Computed values

| crystal | space group | case | functional | remark | result |
|---|---|---|---|---|---|
| khatyrkite (CuAl₂) | - | Mo_Al | PBEsol | not checked against measurements | formation energy change ΔE_form for a -1.5% hydrostatic change in cell volume -34 meV; formation energy change ΔE_form for a +1.5% hydrostatic change in cell volume 36 meV; formation energy relative to the unstrained crystal at -2% biaxial strain in the (001) plane 4 meV; formation energy relative to the unstrained crystal at +2% biaxial strain in the (001) plane -42 meV; formation energy relative to the unstrained crystal at -1% strain under [100] uniaxial stress -4 meV; formation energy relative to the unstrained crystal at +1% strain under [100] uniaxial stress -8 meV |
| alpha-Ti | P63/mmc | Fe on Ti's site | PBEsol | this method missed its lab check | formation energy change ΔE_form for a -1.5% hydrostatic change in cell volume -79 meV; formation energy change ΔE_form for a +1.5% hydrostatic change in cell volume 75 meV; formation energy relative to the unstrained crystal at -2% biaxial strain in the (001) plane -77 meV; formation energy relative to the unstrained crystal at +2% biaxial strain in the (001) plane 7 meV; formation enthalpy change with uniaxial loading along [100] to -1% strain, for the preferred defect orientation -28 meV; formation enthalpy change with uniaxial loading along [100] to +1% strain, for the preferred defect orientation -38 meV |
| anatase TiO₂ | - | F_O, ground-state structure at each charge state q | HSE06 | not checked against measurements | hydrostatic strain-induced shift in formation energy for charge state q = +1 at ΔV/V = -1.5%, with EF at the valence band maximum 40 meV; E_form(ε_biax = -2%) − E_form(ε_biax = 0), (001) plane, q = +1, EF = EV 4 meV; strain-induced shift in formation energy for the lowest-energy defect orientation, uniaxial stress along [100], -1% strain, q = +1, EF = E_VBM -2 meV |
| 4H-SiC | - | nearest-neighbor F_C–Fᵢ pair, ground-state structure at each charge state q | HSE06 | not checked against measurements | hydrostatic strain-induced shift in formation energy for charge state q = +2 at ΔV/V = -1.5%, with EF at the valence band maximum 226 meV; hydrostatic strain-induced shift in formation energy for charge state q = +2 at ΔV/V = +1.5%, with EF at the valence band maximum -220 meV; E_form(ε_biax = -2%) − E_form(ε_biax = 0), (001) plane, q = +2, EF = EV 711 meV; E_form(ε_biax = +2%) − E_form(ε_biax = 0), (001) plane, q = +2, EF = EV -400 meV; strain-induced shift in formation energy for the lowest-energy defect orientation, uniaxial stress along [100], -1% strain, q = +2, EF = E_VBM 156 meV; strain-induced shift in formation energy for the lowest-energy defect orientation, uniaxial stress along [100], +1% strain, q = +2, EF = E_VBM -89 meV |